LC-ωPBE-D3(BJ)/SMD//B3LYP-D4 run on HF2⁻ attack on a TaO(OH)2-OTaO(OH)2 cluster representing Ta2O5 with Ta–O bond rupture in aqueous medium, 2 further explicit waters, etchant at 1 mol/L, an alternative to the lowest path found, a path on which the metal first binds the new group (remark: this method missed its lab check; the vibrations don't confirm a saddle; the metal has fewer neighbors than in many solids, so may react far more easily than its film; the metal may hold too few waters; ωB97M-V's barriers on metals are below measured ones; forms with a further bridge, which can be much lower, were left out) finished: ΔG‡(25 °C, largest rise from reactants or any earlier minimum) = 67.4 kJ/mol